{"formula": "free-standing (110) slab of polar orthorhombic (Pca21) ZrO₂ with 8 cation layers", "case": "polar axis along c, 1 O per surface replaced by 2 F each, per 37 Å² cell", "xc": "one-shot HSE06 on r²SCAN+rVV10 orbitals and geometries", "remark": "not checked against measurements; the k-mesh can miss a band edge", "IP (average of both sides) [eV]": 8.89, "electron affinity E_vac − EC (avg. of both sides) [eV]": 3.30, "computed VBM–CBM gap (counting any surface states) [eV]": 5.6}
{"formula": "free-standing (110) slab of polar orthorhombic (Pca21) HfO₂ with 8 cation layers", "case": "polar axis [001], replacements of 3 O by 2 N, 1 per side per 36 Å² cell", "xc": "r²SCAN+rVV10", "remark": "not checked against measurements; the k-mesh can miss a band edge", "IP (average of both sides) [eV]": 5.42, "electron affinity E_vac − EC (avg. of both sides) [eV]": 1.65, "computed VBM–CBM gap (counting any surface states) [eV]": 3.8}
{"formula": "substrate-free Hf₀.₅Zr₀.₅O₂ film 7 cation layers thick, cut parallel to the (101) plane of the monoclinic P21/c crystal", "case": "interleaved Hf and Zr atomic planes, adsorbate-free", "xc": "HSE06 on r²SCAN+rVV10 geometries", "remark": "this method missed its lab check; the k-mesh can miss a band edge", "ionization energy from the bulk VBM averaged over both surfaces [eV]": 6.95}